Within r²SCAN, ZrTi<sub>3</sub>Fe<sub>8</sub> in P-4m2 is found to have a net magnetization of 1.14 μ_B/atom.
Rb3W2Br9 in R3m was studied in r²SCAN, where its ρ equals 4.95 g/cm3, its formation energy ΔE<sub>cp</sub> relative to the most competing phases equals 29 meV atom⁻¹ and its crystal binding energy relative to isolated atoms equals 3.36 eV/atom.
Tl2NiMnCl6 in P4/mmm was studied in r²SCAN+U, where its formation energy from the elements equals -1.27 eV/atom.
Within r²SCAN+D3, OsC<sub>2</sub>O<sub>2</sub>I<sub>3</sub> in Cm is found to have a calculated minimum direct band gap of 1.20 eV.
Within r²SCANh, Na2GeO3 in C2/m is found to have a calculated bandgap energy of 5.01 eV.
KMoF<sub>4</sub> in P2<sub>1</sub> was studied in r²SCAN, where its ρ equals 3.70 g/cm3, its formation energy ΔE<sub>cp</sub> relative to the most competing phases equals 49 meV atom⁻¹ and its crystal binding energy relative to isolated atoms equals 4.43 eV/atom.
Within r²SCAN, BeSO4 in P3121 is found to have a formation energy from the elements of -1.97 eV/atom. In experiments on BeSO4 (α, I-4), the formation enthalpy is -288.05 kcal/mol (298 K).
antifluorite Mg<sub>2</sub>Si was studied in r²SCAN+rVV10, where its net magnetization equals 0.00 μ_B/atom.
Ni<sub>2</sub>FeGa in Fm-3m was studied in PBE, where its ρ equals 8.44 g/cm3, its formation energy ΔE<sub>cp</sub> relative to the most competing phases equals 55 meV atom⁻¹, its crystal binding energy relative to isolated atoms equals 4.46 eV/atom and its D(E<sub>F</sub>) equals 0.95 per eV per atom.
Cs<sub>3</sub>Mn<sub>4</sub>Te<sub>6</sub> in F222 was studied in PBE, where its net magnetization equals 0.69 μ_B/atom.
Within PBE, Li<sub>2</sub>CuW<sub>2</sub>O<sub>8</sub> in P-1 is found to have a net magnetization of 0.00 μ_B/atom.
Within r²SCAN+rVV10, SrCd2TeO6 in Pc is found to have a cell volume per atom of 13.0 Å³ per atom.